Simulation summary

one-shot HSE06 on r2SCAN+rVV10 orbitals and geometries run on vacuum-separated Hf0.5Zr0.5O2 (010) slab containing 6 cation planes and constructed from the non-centrosymmetric orthorhombic structure (space group Pca2_1), polar axis c, Hf and Zr in alternate planes, 2×1 cell, bare, doped with 1 Ti for Hf per 53 Å² cell, dopants in the second cation layer (remark: not checked against measurements) finished: solution energy (taking up rutile TiO2 and giving off monoclinic HfO2) = -0.323 eV per Ti